Computed values

crystal & method & remark & H(TS) − H(separated reactants) at 298 K on the singlet (S = 0) surface [kJ mol⁻¹] \\
\hline
the gas-phase oxidative addition RhH(CO)3 + SiHCl3 → RhH2(SiCl3)(CO)3 & PW6B95-D3(BJ)//ωB97X-D3(BJ) & the same calculation in ωB97M-V missed its lab check on activation energies & -7.9 \\